DFT results

Al substituting for In, with F added, near the a-HfO₂/a-In₂O₃ interface, 6.7 Å into the amorphous In2O3 from interface 1; r2SCAN (remark: one site in one model; a metastable level in HSE06; the glass itself may hold the carrier; includes a wider rearrangement of the stack; involves a charge at which the stack's own anions bond to each other; the same calculation in HSE06 missed its lab check); transition level above valence band of amorphous In2O3 (+1/0): 1.12 eV